Simulation summary

Compound & System & Theory & Remark & Conduction band minimum below the vacuum level [eV] \\
\hline
Cd2SSe & atomically thin sheet & PBEsol & doubtful & 4.73 \\
NbS2Br2 & atomically thin sheet & HSE06@PBE & - & 3.42 \\
MoS2 & atomically thin sheet, strained +0.8% along both in-plane axes & revPBE & - & 4.15 \\
GeO & atomically thin sheet & HSE06@PBE & - & 2.62 \\
Ge2SSe & sheet, +4% uniaxial strain along a shortest lattice vector & LAK & doubtful & 3.22 \\
In4Te2SeS & sheet, +1.5% uniaxial strain along a shortest lattice vector, other dimensions held & HSE06@PBE & doubtful & 4.16 \\
SnGeO2 & atomically thin sheet & WC & - & 2.53 \\
SnPbO2 & atomically thin sheet, uniaxial strain εyy = +2%, y in-plane and ⊥ shortest lattice vector & LDA & doubtful: the k-points may have missed a band edge, or a crossing of bands & 2.44 \\
GeBi2Te4 & sheet, +0.8% uniaxial strain in its plane, at right angles to a shortest lattice vector & PBE & - & 4.28 \\
HfTe2I2 & atomically thin sheet & r2SCAN & - & 4.11 \\
SnTiS4 & atomically thin sheet, lattice fixed to that of ZrSnS4 & PBE & - & 6.31 \\
MoW2S4Se2 & atomically thin sheet, strained +3% along both in-plane axes & HSE03 & doubtful & 4.46 \\